DFT results

formula	space group	system	method	remark	result
hexagonal NbRuGe	P-6m2	-	SCAN	-	formation energy from the elements -0.51 eV per atom
tetragonal SnSe2	I-42d	ε_[110] = -1.5%, uniaxial	PBEsol	doubtful: it relaxed to a cell whose proportions differ from the given one's by over 8%	energy difference ΔE with respect to the unstrained lattice 0.248 meV atom⁻¹; tension-positive uniaxial stress -0.188 GPa
TiAuAl	F-43m	-	MACE-MPA-0 (machine-learned potential)	-	volume 19.0 Å³ per atom
ZrS	P4/nmm	-0.8% biaxial strain in the (110) plane	TM	-	near-Fermi-level density of states (DOS, window half-width ≈ 0.2 eV) 0.661 states/eV per atom; energy difference ΔE with respect to the unstrained lattice 2.395 meV atom⁻¹; average in-plane stress (tensile positive) -2.769 GPa
tetragonal Sr2Ir2GaGe	P4mm	-	PBEsol	-	formation energy from the elements -0.56 eV per atom
Ba2TlInBr5Cl	P1	-	optB88-vdW	doubtful: it includes the strain energy of another functional's geometry	formation energy from the elements -1.91 eV per atom
cubic Rb2LiAsF6	Fm-3m	-	PBEsol	-	mean electronic dielectric constant ε∞ 2.575; long-wavelength index of refraction (isotropic average) 1.605; double refraction (ne − no) 0.000
trigonal YTlGeI6	P312	-	PBE0	-	calculated bandgap energy 4.08 eV
tetragonal KMgAgTe2	I-4m2	-	r2SCAN	-	volume 31.1 Å³ per atom
trigonal Sr3Ag2Mg2P4	P-3m1	(10-10) in-plane biaxial strain of -1%	optB86b-vdW	-	calculated bandgap energy 0.25 eV
rhombohedral Pd3Sn2S2	R-3m	-	PBEsol	-	near-Fermi-level density of states (DOS, window half-width ≈ 0.2 eV) 0.448 states/eV per atom; polycrystalline shear modulus in the Voigt-Reuss-Hill approximation 25.23 GPa; VRH Young's modulus 68.39 GPa; stiffness matrix element C11 95.82 GPa; stiffness matrix element C12 59.67 GPa; stiffness matrix element C13 63.11 GPa
hexagonal CrRh3	P63/mmc	-	PBEsol	-	total magnetic moment per atom 0.10 Bohr magnetons per atom
tetragonal YInN2	I41/amd	-	r2SCAN	-	stiffness matrix element C13 127.2 GPa; stiffness matrix element C33 315.2 GPa; stiffness matrix element C44 121.2 GPa; Voigt-Reuss-Hill Poisson ratio ν_VRH 0.251; vL (polycrystal) 6.624 km/s; aggregate shear-wave velocity VS 3.819 km/s
tetragonal NaAlS2	I-42d	-	r2SCAN	-	formation energy from the elements -1.44 eV per atom
monoclinic MgCdZnS3	Cm	-	PET-OMAD-S (machine-learned potential)	-	volume 22.0 Å³ per atom
rhombohedral ordered Zr0.75Ti0.25S2	R-3m	at p = 2 GPa	optB86b-vdW	-	calculated bandgap energy 0.23 eV
rhombohedral SnHg4Se2Te3	R3m	-	r2SCAN	-	near-Fermi-level density of states (DOS, window half-width ≈ 0.2 eV) 0.291 states/eV per atom
Zr2MgIn	Pmmm	-	LAK	-	calculated bandgap energy 0.00 eV
trigonal CoCuW2P4	P-3m1	-	r²SCAN+rVV10	-	near-Fermi-level density of states (DOS, window half-width ≈ 0.2 eV) 0.411 states/eV per atom
orthorhombic ordered Ga0.2Al0.8As0.8Sb0.2	Imm2	-	HSE06	-	calculated smallest direct gap 1.818 eV
hexagonal SrMg5	P6/mmm	-	r2SCAN	-	out-of-plane (c-axis) ρλ product 13.24 10⁻¹⁶ Ω m²
tetragonal RhPt2Zn4	I4/mmm	-	PBEsol	-	polycrystalline shear modulus in the Voigt-Reuss-Hill approximation 59.26 GPa; VRH Young's modulus 158.7 GPa; stiffness matrix element C11 240.0 GPa; stiffness matrix element C12 106.3 GPa; stiffness matrix element C13 148.8 GPa; stiffness matrix element C33 190.0 GPa
hexagonal NbVP	P-62m	-	r2SCAN	-	near-Fermi-level density of states (DOS, window half-width ≈ 0.2 eV) 0.491 states/eV per atom
tetragonal MgCu2Ga	P4/mmm	+1.2% shear deformation between [100] and [001]	PBEsol	-	near-Fermi-level density of states (DOS, window half-width ≈ 0.2 eV) 0.272 states/eV per atom; mean carrier speed at the Fermi energy 10.66 10⁵ m/s; energy difference ΔE with respect to the unstrained lattice 0.396 meV atom⁻¹; τ 0.764 GPa